Calculated properties

We ran vdW-DF2 on TaNbN2 (Imm2) (biaxial ε∥ = -1%, (001) plane) and found that its CBM effective mass is 0.50 m_0.

When Föppl-structure lithium peroxide (biaxial ε∥ = -4.5%, (10-10) plane) is calculated with HSE06, the CBM effective mass is 0.95 m_0.

When CuAl3As2Te2 (P-4m2) is calculated with SCAN+rVV10, the CBM effective mass is 0.38 m_0.

We ran LDA on Ge2TiSiO8 (Pmmm) and found that its CBM effective mass is 0.87 m_0.

We ran r²SCAN+D3(BJ) on C5FeO5 (C2/c) (pressurized to 2 GPa) (remark: doubtful: two programs disagree under rVV10) and found that its CBM effective mass is 3.51 m_0.

We ran mBJ on stannic oxide (P6222) and found that its CBM effective mass is 0.43 m_0. When SnO2 (P42/mnm) is measured, the electron mass is 0.3 m_e (density-of-states).

We ran PBEsol on pyrochlore-type indium disilicate (biaxial ε∥ = -1%, (001) plane) and found that its CBM effective mass is 0.28 m_0.

We ran vdW-DF-cx on Mg2CdZnO4 (P3m1) (biaxial ε∥ = +1.2%, (0001) plane) (remark: doubtful: the differences between the cells may be largely numerical noise or rounding) and found that its CBM effective mass is 0.24 m_0.

We ran MN12-SX on Al2SeSCl2 (Pm) (uniaxial strain ∥ [010]: +2.4%) and found that its CBM effective mass is 0.43 m_0.

When Bi4Se7S (Cm) is calculated with rev-vdW-DF2 (remark: doubtful), the CBM effective mass is 0.22 m_0.

When Pb2Cd2SSe3 (Cm) (pressurized to 1.5 GPa) is calculated with BEEF-vdW (remark: doubtful), the CBM effective mass is 0.21 m_0.

When BiMoN3 (Ama2) (uniaxial strain ∥ [100]: -2%) is calculated with SCAN, the CBM effective mass is 0.45 m_0.